When the (100) surface of In2Ga3As5 (space group Imm2) (6.3 Å film) is calculated with MACE-MPA-0 (machine-learned potential), the surface energy γ is 0.51 J/m².
When the (100) surface of CoPdGe2 (space group P21) (9.5 Å film) is calculated with GGA-PBEsol, the surface energy γ is 1.32 J/m².
When the (11-20) facet of CdZnSSe (space group P3m1, no. 156) (4.1 Å slab) is calculated with revPBE (remark: doubtful: it includes the strain energy of another functional's geometry), the surface energy γ is 0.16 J/m².
When the (001) facet of orthorhombic lithium superoxide (3.9 Å slab) is calculated with GGA-PBEsol (remark: doubtful: it includes the strain energy of another functional's geometry), the surface energy γ is 0.36 J/m².
We ran GGA-PBEsol on the (101) facet of cupric oxide (space group P4_2/mmc, no. 131) (7.6 Å slab) and found that its surface energy γ is 0.77 J/m².
We ran GGA-PBEsol on the (110) facet of LiAg2Cd (space group Fm-3m, no. 225) (6.9 Å slab) and found that its surface energy γ is 0.88 J/m².
We ran MS2 on the (100) facet of Ga2PAs (space group Pmn2_1, no. 31) (5.9 Å slab) (remark: doubtful: it includes the strain energy of another functional's geometry) and found that its surface energy γ is 0.73 J/m².
When the (11-20) facet of Al3NPAs (space group P3m1, no. 156) (7.3 Å slab) is calculated with rSCAN (remark: doubtful: it includes the strain energy of another functional's geometry), the surface energy γ is 0.40 J/m².
When the (11-20) surface of Cd2Zn2SeTe3 (space group R3m) (11.1 Å film) is calculated with r²SCAN+D3(BJ) (remark: doubtful: it includes the strain energy of another functional's geometry), the surface energy γ is 0.40 J/m².
We ran MACE-MPA-0 (machine-learned potential) on the (010) facet of YbZrSi2 (space group Amm2, no. 38) (8.2 Å slab) and found that its surface energy γ is 1.50 J/m².
We ran r²SCAN on the (110) facet of ScZrCu2 (space group P4/mmm, no. 123) (6.8 Å slab) (remark: doubtful: it includes the strain energy of another functional's geometry) and found that its surface energy γ is 1.53 J/m².
In experiments on Mg (P63/mmc), the mean surface energy is 0.79 J/m². When the (0001) surface of Mg (space group R-3m) (13.1 Å film) is calculated with GGA-PBE, the surface energy γ is 0.55 J/m².